Calculated properties

Compound	Case	Functional	Remark	Increase in resistance-area product over the clean boundary [fΩ m²]	Resistance–area product (RA) [fΩ m²]	Average reflection probability R [%]	Landauer conductance per unit cross-sectional area [×10¹⁵ S/m²]
Cl at the Σ9 (221)[1-10] symmetric tilt grain boundary in fcc Ir	substituting for Ir, 4.51 solute atoms per nm²	PBEsol + Landauer transport	the same calculation in r2SCAN missed its lab check on pure metals' clean boundaries; the solute changed the boundary's structure; may not be converged	0.096	0.706	58.3	0.8249
Si at the Σ3(112)[1-10] symmetric tilt GB in fcc Cu	substitutional at Cu site, 3.19 solute atoms/nm²	r2SCAN + Landauer transport	this method missed its lab check on pure metals' clean boundaries; may not be converged	0.142	0.247	21.8	0.8812
Co at the symmetric Σ7 (21-30)[0001] tilt GB in hexagonal close-packed Ru	substitutional at Ru site, 3.28 solute atoms/nm²	r2SCAN + Landauer transport	this method missed its lab check on pure metals' clean boundaries; what a magnetic solute adds depends strongly on the functional; the functionals differ on the solute's moment; may not be converged	0.039	0.614	47.4	0.7708
S substituting for Al at the Σ5 (210)[001] symmetric tilt grain boundary in CsCl-type NiAl	2.73 solute atoms per nm²	PBEsol + Landauer transport	the same calculation in r2SCAN missed its lab check on pure metals' clean boundaries; may not be converged	0.043	0.826	45.8	0.5544
P at the Σ7(321)[-111] symmetric tilt GB in bcc Mo	substitutional at Mo site, 1.08 solute atoms/nm²	PBEsol + Landauer transport	the same calculation in r2SCAN missed its lab check on pure metals' clean boundaries; may not be converged	0.062	0.800	49.7	0.6206
interstitial O at the Σ3 (111)[1-10] symmetric tilt grain boundary in CsCl-type RuAl	solute coverage of 1.62 nm⁻²	LAK + Landauer transport	the same calculation in r2SCAN missed its lab check on pure metals' clean boundaries; may not be converged	-0.29	1.23	63.1	0.5110
Ti in fcc Rh (at the Σ3 (111)[1-10] coherent twin STGB)	substitutional at Rh site, 1.33 solute atoms/nm²	r2SCAN + Landauer transport	this method missed its lab check on pure metals' clean boundaries; may not be converged	0.0716	0.145	24.3	1.675
Cl substituting for Ni at the (110) twin boundary in MnP-type NiSi	1.47 solute atoms per nm²	PBEsol + Landauer transport	the same calculation in r2SCAN missed its lab check on pure metals' clean boundaries	0.46	1.60	49.8	0.3102